Calculated properties

compound, symmetry, method, shear modulus [GPa], elastic modulus (E) [GPa]
ordered GaSe0.75S0.25, P2_1/m, r2SCAN+rVV10, 20, 50
M'-type LuTaO4, -, r2SCAN, 70, 180
alpha-CoV2O6, C2/m, r2SCAN+U, 39, 96
TbHg2, P6/mmm, r2SCAN+D4, 36, 94
Sn3Se4, R-3m, r2SCAN+rVV10, 14, 37
CdIn2GeSb4, I-42m, r2SCAN+rVV10, 23, 59
HfAu, P4/mmm, r2SCAN, 26, 74
LaHBr2, P6_3/mmc, r2SCAN+rVV10, 16, 40